DFT results

## Rb6NbI12 in R-3
r2SCAN+rVV10 results
density of states at the Fermi energy including spin-orbit interaction: 0.78 per eV per atom

## Ca8Ir2Pd in Cm
r2SCAN meta-GGA results
average QTAIM charge of Ca: 1.15 e
average QTAIM charge of Ir: -3.38 e
average QTAIM charge of Pd: -2.43 e

## Y₃AgCd₃Ga₂ in P6̄2m
r2SCAN meta-GGA results
ε1 at 633 nm: 3.9
imaginary permittivity ε″ at 633 nm: 23

## BaBiBS₄ in C2/m
r2SCAN shifted to the HSE06 gap results
real part of the refractive index at 589 nm with the electric field 33° off the a axis: 2.38
refractive index (589 nm, 22° from c): 2.62
refractive index at 589 nm for light polarized along b: 2.95

## Na₃Cr₃GeO₈ in R3̄m
r2SCAN+U results
average QTAIM charge of Na: 0.87 e
average QTAIM charge of Cr: 1.84 e
average QTAIM charge of Ge: 2.45 e
average QTAIM charge of O: -1.32 e

## C₁₄H₁₂Cl₆Si₂ in P1̄
r2SCAN+rVV10 results
computed energy gap: 4.39 eV

## CsAgCdCl4 in P21/m
HSE06 hybrid DFT results
computed energy gap: 3.84 eV

## La₃Al₂Ge₂ in Immm
r2SCAN meta-GGA results
DOS(EF): 0.39 per eV per atom